Simulation summary

| formula | symmetry | case | theory | result |
|---|---|---|---|---|
| Pt2PdMg2Na | P4/mmm | compare: mixture | LDA against the same mixture | formation energy with respect to competing phases (LDA) 65 meV per atom |
| Pt2Pd2Mg4La | I4/mmm | - | DFT-PBEsol | density 8.38 g cm⁻³; N(EF) 0.39 per eV per atom |